Crystal & Symmetry & Method & Mean atomic volume [Å³/atom] \\
\hline
Cl$_{6}$CoCuRb$_{2}$ & C2/m & r2SCAN+U & 24 \\
LuO$_{3}$Y & Pnma & r2SCAN & 13 \\
SrSnS2 & P21/c & r2SCAN+rVV10 & 26 \\
Cl$_{3}$Cu$_{2}$ & Cc & r2SCAN+U & 22 \\
Ge$_{3}$MoV$_{12}$ & Pmmm & r2SCAN & 13 \\
OPaRbS$_{2}$ & P2$_{1}$/m & r2SCAN+rVV10 & 27 \\
Ca4InSn2 & R-3m & r2SCAN & 31 \\
Cl$_{8}$CrFe$_{2}$ & Cm & r2SCAN+U+rVV10 & 25 \\
CaCl$_{6}$Tc & C2/m & r2SCAN+rVV10 & 30 \\
B$_{4}$ReY & Pbam & r2SCAN & 10 \\
Br$_{2}$F$_{4}$TiTl$_{2}$ & I4/mmm & r2SCAN & 22 \\
NbPt & P4/mmm & r2SCAN & 16 \\
Br$_{7}$Ca$_{2}$CsRb$_{2}$ & I4/mmm & r2SCAN+rVV10 & 37 \\
Mg$_{2}$RuSc$_{3}$ & Cmmm & r2SCAN & 21 \\
Cs$_{3}$LaSb$_{2}$Te$_{6}$ & C2/m & r2SCAN+rVV10 & 40 \\
La3ZnSn2 & Pnma & r2SCAN & 31 \\